First-principles data

IrNbTaTi (F4̄3m), -1.5% isotropic strain within the (001) plane; PET-MAD-S 1.6 (machine-learned potential); energy relative to the unstrained cell 6.982 meV/atom; mean in-plane stress, positive in tension -4.671 GPa
Na₂S₄SiZn (I4̄); DFT (r2SCAN); mean electron effective mass 0.31 electron masses
Cs3BO3 (P63/m); DFT (r2SCAN); density 3.656 g/cm³; mean distance to the nearest neighbour 2.049 Å; lattice constant a 10.59 Å; lattice constant c 4.276 Å; mean distance from the Cs site to its 3 nearest neighbours 2.981 Å
CaLa₂Zn (P4/mmm); DFT (r2SCAN); lowest optical phonon at the zone centre (negative if imaginary) 67.97 cm⁻¹
Lu₄N₂SeTe₂ (C2/m); DFT (PBEsol); formation energy -1.62 eV per atom
N₄Ti₃W (Pmm2); optB88-vdW; net magnetic moment 0.21 μB per atom
NaPS₂ (R3m); TASK; mean electron effective mass 0.27 electron masses
zinc-blende MgSe, -1.5% isotropic strain within the (001) plane; DFT (PBEsol); static dielectric constant 7.2
CGe₂Sn₃ (I4̄m2), [001] axis strained uniaxially by +2%; DFT-LDA; volume 23.7 Å³ per atom
KLi₂Sb (R3m); PET-OMat-S (machine-learned potential) (remark: without LO-TO splitting); highest zone-center phonon frequency 382 cm⁻¹
Ta2WV (P4/mmm); DFT (r2SCAN); density 15.20 g/cm³; mean distance to the nearest neighbour 2.761 Å; lattice constant a 3.201 Å; lattice constant c 6.363 Å; mean distance from the V site to its 8 nearest neighbours 2.755 Å
Cd₃S₂Te₄Zn₃ (Cm), +0.5% isotropic strain within the (001) plane; LC-ωPBE; calculated smallest direct gap 5.922 eV
MgCd4Te5 (I-4m2), -3% biaxial strain in the (001) plane; PET-OMat-S (machine-learned potential); lowest optical phonon at the zone centre (negative if imaginary) 27.88 cm⁻¹
CGaHfTa (P3̄m1), +0.5% isotropic strain within the (112̄0) plane; r2SCAN+SOC; volume 15.2 Å³ per atom
Nb3B4 (Immm), -2.4% biaxial strain in the (100) plane; mBEEF; density of states within about 0.2 eV of the Fermi level 0.267 states/eV per atom; energy relative to the unstrained cell 25.50 meV/atom; mean in-plane stress, positive in tension -16.93 GPa
CaSnTe₂ (P4/mmm), -3% isotropic strain within the (001) plane; DFT (r2SCAN); strain normal to the (001) plane 0.626 %
Cd₂MgS₄Zn (Pm); DFT (r2SCAN); volume 23.1 Å³ per atom
AgCaNaS₄Sn (I4̄); DFT (r2SCAN); lowest optical phonon at the zone centre (negative if imaginary) 47.79 cm⁻¹; mean electronic relative permittivity 4.489; long-wavelength refractive index (mean over directions) 2.119; birefringence (extraordinary less ordinary index) 0.068
AgAl₂V (P4/mmm); HISS+SOC; volume 15.1 Å³ per atom
Mo₃Nb₅ (P4/mmm); hybrid DFT (HSE06); bulk modulus 215 GPa
O₂PbV (R3̄m); DFT-LDA; net magnetic moment 0.44 μB per atom
AgPd₅S (P4/mmm); DFT (PBEsol) (remark: without LO-TO splitting); highest zone-center phonon frequency 281 cm⁻¹
GeS₄SrZn (I4̄); mBEEF; formation energy -1.15 eV per atom
Li6SbO5I (F-43m); DFT (r2SCAN); mean electron effective mass 0.51 electron masses
GaInS₂ (P2₁/m), +2.4% isotropic strain within the (010) plane; DFT (PBEsol) (remark: without LO-TO splitting); highest zone-center phonon frequency 406 cm⁻¹
chalcopyrite MgN₂Si (I4̄2d), [110] axis strained uniaxially by +1.5%; WC; calculated band gap 3.40 eV [experiment: unstrained MgN2Si (Pna21): band gap 5.6 eV (X-ray emission and absorption)]
AgAuBa₂O₄ (C2/m); hybrid DFT (HSE06); lattice constant a 7.317 Å; lattice constant b 10.18 Å; lattice constant c 3.847 Å; density 7.455 g/cm³; mean distance to the nearest neighbour 2.181 Å; β of the conventional cell 90.18 °
Mo₂Si (P4/nmm), constrained to the Ti₂Si lattice; vdW-DF-cx; density of states within about 0.2 eV of the Fermi level 0.764 states/eV per atom
Mo₃SeTe₅ (R3); rMS-RPBEl; mean electron effective mass 1.77 electron masses
AlAs₃BGa (P3m1); SOGGA11; lowest optical phonon at the zone centre (negative if imaginary) 57.12 cm⁻¹
BaCa₂OP₂Sr (I4mm), [001] axis strained uniaxially by -0.5%; hybrid DFT (HSE06); lowest optical phonon at the zone centre (negative if imaginary) 82.52 cm⁻¹
InRb₂S₄Sc (P3̄m1); DFT (PBEsol) (remark: without LO-TO splitting); highest zone-center phonon frequency 339 cm⁻¹